Simulation summary

monoclinic hafnium oxide (P2₁/c, monoclinic), Ti-Ba pair (Ti_Hf–Ba_Hf), charge -1, spin 1/2, about C1 symmetry, nucleus: O with 1 Ti at 1.85 Å, 1 O at 2.04 Å, 1 Hf at 2.12 Å and 1 Ba at 2.51 Å, 2.04 Å from the atom with the most spin
functional: r²SCAN on HSE06 geometries
remark: this charge is never the stable one
CQ(¹⁷O): -4.68 MHz
Voronoi atomic spin population ρ: 0.356 electrons

aqueous [TiO(C3H3O4)(H2O)3]⁺, octahedral, singlet, ligand bound by 2 carboxyl O, protonated at carboxyl O; ligand, in any protonation state: malonate
functional: B3LYP-D4/C-PCM with 12 explicit outer waters
average distance from titanium to the coordinated carboxyl oxygen: 2.104 angstrom
mean Ti–O(oxido) bond length: 1.664 angstrom
average titanium–water bond length: 2.052 angstrom
number of H-bonds donated to outer-shell waters: 7
total number of HBs accepted from the outer solvating waters: 2

amorphous Ga-Zn oxide (Ga:Zn = 2:1), O atom (bonded to 2 Ga and 1 Zn; 2.78 Å from the defect) at an O vacancy holding one H (charge +1; as H on metal; the missing O was bonded to 3 Ga; nearest metals Ga at 1.8 Å, Ga at 1.9 Å, Ga at 2.9 Å, Ga at 3.5 Å and Zn at 3.5 Å)
functional: LAK on r²SCAN geometries
remark: such values missed their lab check; a learned potential made the glass
¹⁷O QCC (C_Q): 4.68 MHz

beta-silicon carbide, P at an interstitial site, [defect] = 1×10²⁰ cm⁻³, q = +1, ignoring scattering from mobile carriers
functional: HSE06 (partly with r²SCAN force constants) + T-matrix and Boltzmann transport
remark: the same calculation in r2SCAN missed its lab check on dopants that give free carriers; the defect's scattering is probably a little low; may not be converged in the phonon mesh; from a small supercell, whose images affect the defect strongly
κ_lat at 300 K with boundary scattering (L = 20 nm): 26.5 W/(m K)
κ_lat at 300 K with boundary scattering (L = 100 nm): 51.4 W/(m K)
κ_lat at 300 K with boundary scattering (L = 1000 nm): 82.2 W/(m K)

amorphous In-Ga-Zn-O (In:Ga:Zn = 5:1:6), Zn atom (bonded to 5 O; 2.84 Å from the defect) at interstitial H (charge -1; as a hydroxyl; nearest metals Zn at 2.4 Å, Zn at 2.4 Å, Zn at 2.4 Å, Ga at 2.6 Å and In at 2.7 Å)
functional: r2SCAN meta-GGA
remark: not checked against measurements; a learned potential made the glass; it may ionize in a larger cell; metals trap two of the electrons, and in HSE06 such forms are almost never as stable as charge +1; includes a lasting rearrangement of the glass; without the cell's charged background, about 0.2 eV higher per unit of positive charge; with the core hole its sign may differ
initial-state Zn 1s binding energy relative to the average for zinc in the defect-free film: 0.28 eV
Zn 1s binding energy shift in the initial-state approximation, relative to the same atom without the defect: 0.25 eV

reaction Rh(MeCp)(chd)* → Rh(cyclo[C(CH2)CHCHCHCH])(chd)* + H* on Rh(211) precovered with 7.3 CO per nm², 1.78 nm² cell, chd: 1,3-cyclohexadiene
functional: harmonic transition-state theory on optB88-vdW//rev-vdW-DF2
remark: the same calculation in rev-vdW-DF2 missed its lab check on clean surfaces' barriers; the barrier may be too high, as the path starts above the reactants' lowest state; may be too fast, as any rise to the separated fragments isn't counted
log10 of the forward rate constant in s⁻¹ at 200 °C: 8.0
log10 of the forward rate constant in s⁻¹ at 300 °C: 8.7
log10 of the forward rate constant in s⁻¹ at 400 °C: 9.2
log10 of the reactive sticking probability at 300 °C, assuming no blocking by the layer: 0.0

α-cristobalite SiO2(101) with 4.9 single silanols per nm², band of the O-H stretch of OH bonded to Si (one mode per cell) at the reacting site after the step O-HfCl3* + HCOOH → O-HfCl2(O2CH)* + HCl (earlier: HfCl4 binds at O-H and loses Cl as HCl), 1.6 nm² cell
functional: r²SCAN+rVV10
remark: such values missed their lab check in r2SCAN+rVV10; the product may have lower forms
harm. freq.: 3822 cm^-1
anharmonic frequency (Morse estimate): 3635 cm^-1
harmonic wavenumber with deuterium substituted for hydrogen: 2783 cm^-1

hydroxylated wurtzite ZnO(0001), with 5.6 bridging OH per nm², ordered monolayer of the silanetriol C10H7F17O3Si (O-H* + R-Si(OH)3 → O-Si(OH)2R* + H2O, R = 1H,1H,2H,2H-perfluorodecyl)
functional: BEEF-vdW on rev-vdW-DF2 geometries
remark: not checked against measurements; the polar slab has an unscreened field; the silanes aren't cross-linked; a small difference, which magnifies errors; at one density or more, protons moved, so the layer isn't quite the equation's product; at one density or more, includes a rearrangement of the surface
differential reaction energy per molecule from 2.22 to 2.77 molecules/nm² (negative = favorable): -4.2 eV
differential reaction energy per molecule from 2.77 to 3.70 molecules/nm² (negative = favorable): -0.3 eV

BaTiO₃/BaSnO₃ superlattice (perovskite structure, (001) orientation), 1 and 1 cation planes in turn, stress-free, space group Amm2, pseudocubic axes a ≤ b
functional: DFT-LDA
remark: the same calculation in r2SCAN+rVV10 missed its lab check
a-axis soft-mode frequency: 131 cm^-1
soft TO mode frequency for E ∥ b: 131 cm^-1
frequency of the soft mode polarized along c: 146 cm^-1
fractional soft-mode contribution to ε_ion along a: 0.11
relative contribution of the soft mode to the lattice dielectric constant along b: 0.11
relative contribution of the soft mode to the lattice dielectric constant along c: 0.24

uncovered (111) face of iridium, band of the antisymmetric Mo-O stretch of O bonded to Ir and Mo (one mode per cell) at the reacting site after the step MoO2Cl2 → MoO2Cl* + Cl*, simulation cell of 1.0 nm²
functional: r²SCAN+rVV10
remark: not checked against measurements; the product may have lower forms
infrared intensity per cell for polarization perpendicular to the surface: 0.0 km/mol

Si_C substitutional defect near the SiO₂-on-4H-SiC polar-face interfaces (model 3), 0.5 Å into the 4H-SiC from interface 2, the C face, (000-1), of 4H-SiC against SiO2, at a site bonded to 4 Si, Fermi level at the VBM of 4H-SiC, against Si and graphite
functional: HISS
remark: one site in one model; not converged with the cell's size; not checked against measurements
formation energy (q = +2): 2.44 eV

amorphous In-Zn oxide (In:Zn = 2:1), O atom (bonded to 1 In and 2 Zn; 2.63 Å from the defect) at interstitial H (charge -1; as a hydroxyl; nearest metals Zn at 2.3 Å, Zn at 2.4 Å, Zn at 2.7 Å, In at 2.7 Å and In at 3.0 Å)
functional: HSE06 on r²SCAN geometries
remark: such values missed their lab check; a learned potential made the glass; it may ionize in a larger cell; metals trap two of the electrons, and in HSE06 such forms are almost never as stable as charge +1; the sign means little, as η is near 1
¹⁷O QCC (C_Q): -5.69 MHz

(100) silicon with a 2×1 dimer reconstruction and every dimer atom singly H-terminated, etch step (*Si)2(*SiH)Si(OCH3) + HCl(g) → (*Si)2SiCl(OCH3) + *SiH2 (HCl breaking the Si-Si dimer bond), in-plane cell area of 1.18 nm²
functional: r²SCAN+rVV10
remark: not checked against measurements
energy change on adsorption of the intact reactant (negative if bound): -0.37 eV
product energy minus the sum of the isolated reactant energies: -1.02 eV

gas-phase electron-impact dissociative ionization MoF₅(NiPr₂) + e⁻ → NiPr₂⁺ (rearranged) + MoF₅ + 2e⁻
functional: ωB97M-V//ωB97X-D3(BJ)
remark: not checked against measurements
minimum energy thermochemically required for the reaction at 0 K: 6.39 eV

amorphous In-Zn oxide (In:Zn = 5:1), In atom (bonded to 6 O; to 5 O without the defect; 2.47 Å from the defect) at interstitial H (charge -1; as a hydroxyl; nearest metals In at 2.5 Å, In at 2.5 Å, In at 2.6 Å, In at 2.9 Å and In at 2.9 Å)
functional: LAK on r²SCAN geometries
remark: such values missed their lab check, which had only other elements; a learned potential made the glass; the structure isn't a minimum in HSE06; it may ionize in a larger cell; metals trap two of the electrons, and in HSE06 such forms are almost never as stable as charge +1; includes a lasting rearrangement of the glass
¹¹⁵In quadrupole coupling C_Q (eQV_zz/h): 268 MHz

elementary step NH₃* → NH₂* + H* on the Si termination of NbSi₂(101̄2) at 5.9 nm⁻² N precoverage, A = 1.53 nm²
functional: optB88-vdW//rev-vdW-DF2
remark: the same calculation in rev-vdW-DF2 missed its lab check on clean surfaces' barriers; the surface itself rearranges; the layer rearranges into a lower form than its reference; an adsorbed state may be short-lived; the layer has a lower arrangement that the search missed; counts from the reactant's rearranged layer; the top may be too high, as its layer is in a higher form than the reactant's
forward barrier Ea,fwd, referenced to the adsorbed reactant: 1.17 eV

the reaction Ta(CH3O)2(NH2)* + H* → Ta(CH3O)(NH2)* + CH3OH* on N-terminated ε-TaN(10-11)
functional: r²SCAN+rVV10//rev-vdW-DF2
remark: the same calculation in rev-vdW-DF2 missed its lab check; probably too high; only an estimate, as no saddle converged
activation energy relative to the separately adsorbed reactants: 1.72 eV

S monomer on bare GaN(101̄0)
functional: DFT (PBEsol)
remark: the same calculation in r2SCAN+rVV10 missed its lab check on barriers; the program warned about an electronic state; assumes that the spin changes freely along the path
surface migration energy by the hopping mechanism, second easiest direction: 1.812 eV

amorphous In-Ga-Zn-O (In:Ga:Zn = 2:1:3), O atom (bonded to 2 In and 2 Zn; 3.85 Å from the defect) at an O vacancy (charge 0; the missing O was bonded to 3 In; nearest metals In at 1.9 Å, In at 2.0 Å, In at 2.6 Å, Ga at 2.7 Å and Ga at 3.2 Å)
functional: LAK on r²SCAN geometries
remark: such values missed their lab check; a learned potential made the glass
¹⁷O QCC (C_Q): 1.54 MHz

reaction Co(EtCp)2* → Co(EtCp)* + (EtCp)* on Si-terminated CoSi2(111) precovered with 4.7 I per nm², A = 1.49 nm²
functional: RPBE//rev-vdW-DF2
remark: DFT didn't follow the whole path
TS energy vs. gas-phase reactant: 2.91 eV

amorphous indium gallium oxide with an atomic In:Ga ratio of 1:5, O atom (bonded to 3 Ga at 1.86 to 1.99 Å), defect-free, melt-quenched sample 3
functional: HSE06 on r²SCAN geometries
remark: such values missed their lab check; a learned potential made the glass
¹⁷O QCC (C_Q): 5.49 MHz

alpha-gallium oxide, substitutional Cr impurity at the Ga site, neutral defect with 3 unpaired electrons, concentration 1 × 10²⁰ cm⁻³
functional: HSE06 (partly with r²SCAN force constants) + T-matrix and Boltzmann transport
remark: the same calculation in r2SCAN missed its lab check; leaves out scattering by the defect's spin or reorientation
average rate of phonon scattering by defects at 1.5 THz from bond-stiffness changes alone: 0.14 ns⁻¹
average rate of phonon scattering by defects at 2 THz from bond-stiffness changes alone: 0.45 ns⁻¹
average rate of phonon scattering by defects at 3 THz from bond-stiffness changes alone: 2.4 ns⁻¹
average rate of phonon scattering by defects at 4 THz from bond-stiffness changes alone: 12 ns⁻¹
average rate of phonon scattering by defects at 6 THz from bond-stiffness changes alone: 18 ns⁻¹
average rate of phonon scattering by defects at 8 THz from bond-stiffness changes alone: 15 ns⁻¹

an O vacancy near the interface of amorphous SiO2 on monolayer MoS2, 3.2 Å into the amorphous SiO2 from interface 1, total charge 0, reaction: Si-Si + H2 → Si-H + H-Si
functional: r²SCAN+rVV10 + harmonic transition-state theory
remark: one path at one site in one model; may include a change elsewhere in the stack; only H's modes are counted; no tunnelling; not checked against measurements
kH/kD for the forward reaction at 125 °C: 1.6
kH/kD for the forward reaction at 400 °C: 1.8
hydrogen-to-deuterium isotope effect on the backward reaction rate at 125 °C: 2.5
hydrogen-to-deuterium isotope effect on the backward reaction rate at 400 °C: 1.9

gallium phosphide, Ga-on-P antisite, lowest-energy configuration for each charge state
functional: r2SCAN meta-GGA
remark: the spin is unsure; not checked against measurements
relaxation volume of the defect with charge 0: 7.9 Å³
lower bound over defect orientations of the formation energy change per unit tensile biaxial strain in the (001) plane, defect charge 0: -77 meV/%
upper bound over defect orientations of the formation energy change per unit tensile biaxial strain in the (001) plane, defect charge 0: -36 meV/%
lowest slope of formation energy vs. tensile strain among defect orientations, uniaxial stress along [110], charge 0: -70 meV/%
strain derivative of the defect formation energy for uniaxial stress along [110] (tensile strain positive), charge state 0, maximum over defect orientations: -6 meV/%